Calculated properties

Ta2O5 (amorphous), reaction Ta-O + CH3OH → Ta-OCH3 + H-O of one molecule with one Ta-O bond, before reaction, molecule adjacent to a single bond of length 1.9 Å selected for low TS energy, target Ta bound to 6 O, departing O bound to 2 Ta with a bond angle of 130° | r²SCAN+rVV10 (remark: a learned potential made the glass; other bonds change too) | Ta–O distance (attacked atom to leaving atom) 1.90 Å | distance from the molecule-derived O to the attacked Ta site 2.41 Å | O–H distance (O from the molecule, H the transferred atom) 1.00 Å | distance of the transferred hydrogen atom from the leaving oxygen atom 3.30 Å